pseudomorphic Co on Al(111) | r²SCAN+rVV10 | ε = (a<sub>∥</sub> − a<sub>0</sub>)/a<sub>0</sub>, with a<sub>0</sub> from the film's own hcp (0001): 14.5 %